First-principles data

| Crystal | Space group | System | Functional | Remark | Result | lab value |
|---|---|---|---|---|---|---|
| Be2C | Fm-3m | (111) surface | r²SCAN+rVV10 | - | specific surface energy 1.74 J/m2 | - |
| CdAl4Sb4S | R3m | - | r²SCAN+rVV10 | - | modulus of rigidity (G) 29 GPa; E 74 GPa | - |
| NbV3O10 | P-4m2 | - | derived from HSE06, and from the study of self-trapping (r²SCAN+rVV10, with the carrier's self-interaction removed), with any spin-orbit correction | - | calculated bandgap with any SOC correction, minus the depth of the hole polaron level 1.28 eV | - |
| Pd$_2$Cu$_{13}$ | P$\bar{1}$ | - | r2SCAN | - | modulus of rigidity (G) 52 GPa; E 141 GPa | - |
| ordered Mg$_{0.2}$Cd$_{0.8}$O | I$\bar{4}$ | - | r2SCAN | - | mass per unit volume 6.03 g cm⁻³; E$_{compound}$ − E$_{competing}$ phases 100 meV per atom; E$_{coh}$ 3.51 eV per atom | - |
| TiV$_2$O$_4$ | P$\bar{1}$ | - | r²SCAN+U | - | largest atom-resolved magnetic moment 1.77 μB; saturation magnetization 0.00 T; energy by which FM order is favored over the best competing order -69 meV per magnetic atom | - |
| SrPt$_2$InGe | P4/nmm | (112) surface | r2SCAN | - | E$_{vac}$ − E$_F$ 3.72 eV | - |
| Sr$_3$Al$_2$O$_6$ | R3c | (01$\bar{1}$2) surface | r2SCAN | - | specific surface energy 1.21 J/m2 | - |
| CaFe$_4$Al$_8$ | I4/mmm | - | r2SCAN | - | compression modulus 101 GPa | - |
| PrAu2Si2 | #139 | - | r2SCAN | 4f moments left out | total magnetic moment per atom 0.00 μB per atom | - |
| wurtz-kesterite Ag$_2$ZnSiS$_4$ | - | - | DD-r²SCANH with spin-orbit coupling | - | calculated energy gap 3.41 eV | band gap 3.28 eV (monoclinic, direct) |
| Tl$_2$ZrI$_6$ | R$\bar{3}$ | - | G0W0 from r²SCAN | - | calculated fundamental band gap from G₀W₀ 3.14 eV | - |
| Ag2SnSe2S | Cmc21 | - | the study of doping limits (r²SCAN, against HSE06's band edges) | - | p-type Fermi-level pinning energy above the valence-band maximum 0.00 eV | - |
| Mn$_4$FeGe$_3$ | P$\bar{3}$1m | (10$\bar{1}$0) surface | r2SCAN | - | specific surface energy 1.37 J/m2 | - |
| CeThCN | R3m | - | r2SCAN | - | compression modulus 121 GPa | - |
| YZr$_5$N$_4$ | C2/m | - | r2SCAN | - | mass per unit volume 6.59 g cm⁻³; E$_{compound}$ − E$_{competing}$ phases 76 meV per atom; E$_{coh}$ 6.71 eV per atom; density of states at the Fermi level 0.37 per eV per atom | - |
| Sc$_3$MoO$_6$ | R$\bar{3}$ | (21$\bar{3}$1) surface | r²SCAN+U | - | H adsorption energy at an anion site -0.76 eV | - |
| Sr$_3$Ga$_2$P$_4$ | C2/c | - | r2SCAN | - | mass per unit volume 3.89 g cm⁻³; E$_{compound}$ − E$_{competing}$ phases -13 meV per atom; E$_{coh}$ 3.79 eV per atom | density 3.931 g/cm³ (monoclinic, single crystal, 200 K, X-ray density) |
| Cu2CdO4 | I41/a | - | HSE06 | - | calculated energy gap 1.76 eV | - |
| LiLa$_8$Hf$_{15}$Ir$_{16}$ | P$\bar{4}$m2 | - | PBEsol | - | formation enthalpy -0.73 eV per atom | - |
| PaAs | Fm$\bar{3}$m | - | r²SCAN+rVV10 | - | volume per atom 23.9 Å^3/atom | - |
| Mg$_3$Te$_2$Se | Cc | oxygen in an interstitial position (O$_\text{i}$) | r²SCAN+rVV10 | - | O binding energy (one added atom) 1.29 eV; ΔV on adding one O atom 3.1 Å^3; Δμ$_{tot}$ of the cell upon incorporation of a single O atom 0.00 μB | - |
| Ta$_{24}$W$_7$Bi | Fm$\bar{3}$m | - | r2SCAN | - | volume per atom 17.6 Å^3/atom | - |
| Ge$_2$Se$_3$ | P2$_1$/c | - | r2SCAN | - | volume per atom 27.2 Å^3/atom | - |
| W$_8$Cr | I4/mmm | - | PBEsol | - | volume per atom 15.3 Å^3/atom | - |
| MgCdZn$_2$Te$_4$ | I$\bar{4}$2m | (102) surface | r2SCAN | - | specific surface energy 0.31 J/m2 | - |
| bcc Ba | - | (310) surface | r2SCAN | - | specific surface energy 0.36 J/m2 | - |
| TiSn$_4$O$_{10}$ | P$\bar{1}$ | - | r2SCAN | - | modulus of rigidity (G) 102 GPa; E 264 GPa | - |
| Mg2Rh3Si | Cmmm | - | r2SCAN | - | mass per unit volume 7.74 g cm⁻³; E$_{compound}$ − E$_{competing}$ phases 6 meV per atom; E$_{coh}$ 4.83 eV per atom; density of states at the Fermi level 0.22 per eV per atom | - |
| Co2Al3 | P-3m1 | - | r2SCAN | - | RMS Fermi velocity v$_F$,rms 4.04 10⁵ m/s | - |
| PbMg$_7$Al$_8$O$_8$N$_8$ | P1 | - | HSE06 | - | volume per atom 11.4 Å^3/atom | - |
| Ti$_2$C | Fd$\bar{3}$m | (100) surface | the study of a molecule's splitting in DFT (RPBE, on a path from the gas that only a learned potential relaxed) | on (100) | dissociative adsorption barrier of gas-phase H$_2$ (RPBE) 0.00 eV | - |